Computed values

gaseous Fe(CO)3(py)⁻, anion of: tricarbonyl(pyridine)iron by ωB97M-V//ωB97X-D3(BJ) (remark: spin-contaminated) → ground-state spin multiplicity 2
gaseous Cr(CO)5(PH3)⁺, cation of: pentacarbonyl(phosphine)chromium by ωB97M-V//ωB97X-D3(BJ) → ground-state spin multiplicity 2
gaseous V(N(CH3)2)3(HCOO) by ωB97M-V//ωB97X-D3(BJ) → ground-state spin multiplicity 2
gaseous Pt(NH2)F5 by ωB97M-V//ωB97X-D3(BJ) → ground-state spin multiplicity 3
gaseous Mn(OH)(acac)⁻, anion of: (acetylacetonato)(hydroxo)manganese by ωB97M-V//ωB97X-D3(BJ) (remark: spin-contaminated) → ground-state spin multiplicity 5
gaseous Co(Si(OH)3)Cp by ωB97M-V//ωB97X-D3(BJ) (remark: a ground state's spin is unsure) → ground-state spin multiplicity 4
gaseous Re(N(CH3)2)Cl4 by ωB97M-V//ωB97X-D3(BJ) → ground-state spin multiplicity 3
gaseous Mo(CH3O)3Cl2 by ωB97M-V//ωB97X-D3(BJ) → ground-state spin multiplicity 2
gaseous PdF(acac)⁻, anion of: (acetylacetonato)fluoropalladium by ωB97M-V//ωB97X-D3(BJ) → ground-state spin multiplicity 2
gaseous W(CO)5(NH3)⁻, in loosely held pieces, anion of: amminepentacarbonyltungsten by ωB97M-V//ωB97X-D3(BJ) → ground-state spin multiplicity 2
gaseous Co(EtCp)2 by ωB97M-V//ωB97X-D3(BJ) → ground-state spin multiplicity 2
gaseous Pt(NH2)4F2 by ωB97M-V//ωB97X-D3(BJ) (remark: spin-contaminated) → ground-state spin multiplicity 1
gaseous RuHCl2I(CO)2 by ωB97M-V//ωB97X-D3(BJ) → ground-state spin multiplicity 1
gaseous CoCp(C4H6)⁺, cation of: (butadiene)(cyclopentadienyl)cobalt by ωB97M-V//ωB97X-D3(BJ) → ground-state spin multiplicity 2
gaseous RhHBrCl3 by ωB97M-V//ωB97X-D3(BJ) (remark: a species has a lower, rearranged form) → ground-state spin multiplicity 3
gaseous CoFCl(tmeda)⁺, cation of: chlorofluoro(tetramethylethylenediamine)cobalt by ωB97M-V//ωB97X-D3(BJ) → ground-state spin multiplicity 5